Simulation summary

With SevenNet-0 (machine-learned potential), we obtain for GaMo2C [R3m] an elastic constant C44 of 39.39 GPa, a Poisson's ratio (Hill average) of 0.369, a longitudinal speed of sound in a polycrystal of 5.389 km/s, a transverse speed of sound in a polycrystal of 2.458 km/s and an elastic Debye temperature of 345.7 K.